Simulation summary

Sn2SbTaO6 (space group I4/m)
functional: PBE
lowest optical phonon at the zone centre (negative if imaginary): -185.6 cm⁻¹

TiMoH (space group Cm)
functional: MACE-MPA-0 (machine-learned potential)
lowest optical phonon at the zone centre (negative if imaginary): 147.5 cm⁻¹